Simulation summary

crystal & space group & case & method & remark & result & experiment \\
\hline
zinc-blende SiGe & - & (110) face, 6.0 Å film, hydrogen-capped & DFT-HSE06 & - & calculated band gap 2.29 eV & Si0.5Ge0.5 (alloy, amorphous): optical gap 1.43 eV (film, hydrogenated a-Si,Ge:H, about 50 at.% Ge, magnetron sputtered, Tauc plot) \\
BiSbSeTe₂ & R3m & atomically thin sheet, 2 layers & DFT (LDA) & doubtful & ionization potential (IP) 5.23 eV & - \\
NaTh₃ & Pm3̄m & (111) face, 14.3 Å film & DFT-r2SCAN & - & calculated band gap 0.00 eV & - \\
TaNbN2 & P-6m2 & (11-20) surface, 7.4 Å film & DFT-PBEsol & - & average nearest-neighbor distance ⟨dNN⟩ 2.092 Å; extent of the slab's atomic coordinates along the surface normal 5.864 Å; shortest interatomic distance 2.002 Å & - \\
TaSiC₂ & R3m & neutral Si-on-Ta antisite defect, 28-atom cell, from the pure elements & DFT-PBE & - & formation energy 0.24 eV & - \\
Au₃Cu & - & (111) surface slab, about 9 Å thick, with Hg for the outermost Au & DFT-PBEsol & doubtful & density of electronic states g(E) within roughly 0.2 eV on either side of the Fermi level 0.250 states/eV per atom & - \\
SnSiO₄ & C222₁ & Nb on the Si site, 1 in 4 & DFT-PBE & - & lattice parameter a 7.621 Å; length of lattice vector b 7.618 Å; c-axis lattice parameter 7.727 Å; average of the 4 shortest interatomic distances from the doping site 1.853 Å; per-atom volume change ΔV/V0 7.070 % & - \\
MoSSe & P-3m1 & - & CHGNet 0.3.0+D3(BJ) (machine-learned potential) & - & average volume per atom 18.6 Å^3/atom & - \\
Rh₃Al & P6₃/mmc & Cd on the Al site, 1 in 6 & DFT-r2SCAN & doubtful & substitutional energy 2.39 eV & - \\
Zr₂Rh₂BiSb & R3m & (112̄0) face, 6.8 Å film & PET-MAD-S 1.6 (machine-learned potential) & - & surface energy σ 1.61 J m⁻² & - \\
W₂MoSi₆ & C222 & (001) face, 13.2 Å film & DFT-r2SCAN & doubtful: it includes the strain energy of another functional's geometry & surface energy σ 2.13 J m⁻² & - \\
TaWCo₃Cu & R3m & neutral Ta vacancy, 24-atom cell, from the pure elements & DFT (LDA) & - & formation energy 3.67 eV & - \\